* SnPbSi4Ge6 (C2, monoclinic): rVV10 enthalpy of mixing ΔH_mix from the C2221 end members SnSi2Ge3 and PbSi2Ge3 1.307 meV per atom